| Compound | Space group | System | Functional | Result | observed |
|---|---|---|---|---|---|
| cubic Co (cobalt metal) | Fm-3m, no. 225 | (111) facet, 10.0 Å film | PET-OMat-S (machine-learned potential) | specific surface energy 2.07 J/m² | Co (Fm-3m): mean surface energy 2.282 J/m² (high temperature, near melting point) |
| tetragonal ordered ZnS0.5Se0.25Te0.25 | I-4, no. 82 | - | HSE06 | lattice constant a 5.679 Å; length of lattice vector c 11.31 Å | - |